Computed values

florenskyite (TiFeP), (001)-oriented surface, Fe-terminated, with P beneath by r2SCAN meta-GGA => work function 4.2 eV
antiperovskite Dy3InN, (110)-oriented surface, terminated by 2 Dy, with DyInN beneath by r2SCAN meta-GGA => work function 2.8 eV